First-principles data

harmonic transition-state theory on rev-vdW-DF2 gives the reaction Rh(hfac)(CO)* → Rh(hfac)* + CO* on Rh(100) (hfac: hexafluoroacetylacetonate) (remark: this method missed its lab check on barriers; a bond is so stretched that an adsorbate may be little more than its pieces) a log10 of the reverse rate constant in s⁻¹ at 300 °C, per site at unit coverages of 10.9.